We ran DFT-r2SCAN on N on Ge's site next to Sn on Ge's site in diamond-cubic Ge (Fd-3m) (at the measured lattice, charge 0, C3v symmetry, local vibrational mode: the highest of 2) and found that its harmonic frequency is 406 cm⁻¹, its ω_harm (64-site cell, 1 k-point) is 425 cm⁻¹ and its harmonic vibrational frequency with the defect's ¹⁴N replaced by ¹⁵N is 393 cm⁻¹.
We ran rev-vdW-DF2 on CHCCCHCHC adsorbed on Rh(211) precovered with 5.6 O per nm² (1.07 nm² cell) (remark: this method missed its lab check on clean surfaces; the layer rearranges into a higher form than its reference, and a lower one may exist; the search may have missed a lower arrangement of the layer) and found that its formation energy relative to CH₄(g) and H₂(g) is 6.99 eV and its adsorption energy relative to that on the clean surface (positive = destabilized) is 1.13 eV.
We ran r2SCAN on HSE06 geometries on a B-on-N antisite paired with a B-on-N antisite (B_N–B_N) in h-BN (P6₃/mmc) (at the measured lattice, charge -1, spin 1/2, about Cs symmetry, nucleus: B with 1 N at 1.38 Å and 2 B at 1.56 Å, 1.56 Å from the atom with the most spin) (remark: in a test radical the isotropic part was over 25% off the all-electron value) and found that its a_iso(¹¹B) is -14.0 MHz and its b(¹¹B) (A∥ = a + 2b) is 6.47 MHz.
We ran one-shot HSE06 on r2SCAN+rVV10 orbitals and geometries on a free-standing (101) film of 8 cation layers cut from polar orthorhombic (Pca21) ZrO2 (polar axis c, with 2 × (F⁻ added on the positive face and O replaced by F on the negative face) per 37 Å² cell) (remark: not checked against measurements; includes the effect of the field from its faces' net charge; the bare film is only metastable) and found that its ΔE_rxn per surface charge pair for bare slab + HF → modified slab + H₂O is -2.806 eV.
When Y at the La position paired with Ge at the La position (Y_La–Ge_La) in hexagonal La₂O₃ (charge 0, spin 1/2, about Cs symmetry, nucleus: La with 7 O at 2.38 to 2.72 Å, 3.91 Å from the atom with the most spin, mean of 2 alike) is calculated with DFT-HSE06 (remark: this charge is never the stable one), the spin density integrated over the atom's Voronoi cell is 0.004 electrons, the d-projected spin magnetization within the atom's PAW sphere is 0.002 electrons and the f component of the site's PAW-sphere spin magnetisation is 0.001 electrons.
When F on O's site next to Si on Hf's site in HfO2 (Pca21) (charge 0, spin 1/2, on the O site with 3 Hf at a mean 2.10 Å, about C1 symmetry, nucleus: O with 1 Si at 1.72 Å and 3 Hf at 2.27 to 2.33 Å, 1.72 Å from the atom with the most spin) is calculated with PBEsol on HSE06 geometries (remark: this charge is never the stable one; the electron may be partly the host's own), the isotropic ¹⁷O HFCC is -59.2 MHz, the electron–nuclear dipolar coupling constant T for ¹⁷O (A∥ = A_iso + 2T) is -7.49 MHz, the ¹⁷O nuclear quadrupole coupling e²Qq/h is -2.76 MHz and the spin density integrated over the atom's Voronoi cell is 0.053 electrons.
When a 6-atom Fe cluster on monolayer 1T-PtSe2 (lowest form found, unreacted with the surface) is calculated with HSE06+D3(BJ)//r2SCAN+rVV10 (remark: the same calculation in r2SCAN+rVV10 missed its lab check; a larger cell may hold a lower, longer shape; rests on an intact structure that is metastable against reacting with the surface; the flat form may be barely stable, or a saddle; the flat form isn't level), the binding energy per atom relative to isolated adatoms (positive = bound) is 0.67 eV and the Eb/n relative to isolated gas-phase atoms (positive = bound) is 2.26 eV.
When Te on O's site in beta-Ga2O3 (C2/m) (charge +1, spin 1/2, on the O site with 3 Ga at a mean 1.91 Å, about Cs symmetry, nucleus: Ga with 3 O at 1.82 to 1.83 Å and 1 Te at 2.51 Å, 2.51 Å from the atom with the most spin) is calculated with r2SCAN on HSE06 geometries (remark: this charge is never the stable one; the isotropic part lacks core polarization; in a test radical the isotropic part was over 25% off the all-electron value), the isotropic hyperfine parameter a(⁶⁹Ga) is -33.4 MHz and the ⁶⁹Ga anisotropic hyperfine parameter b (A∥ = a + 2b) is -0.81 MHz.